Computed values

ordered W0.25Mo0.75O3 (Pm, No. 6) ((001) biaxial strain, ε∥ = +4.5%, ε⊥ = 0) was studied in HSE06@PBE, where its calculated E_gap equals 3.56 eV. cubic hafnium(IV) oxide was studied in AM05, where its reciprocal of the direction-averaged inverse hole effective mass equals 0.708 m_e.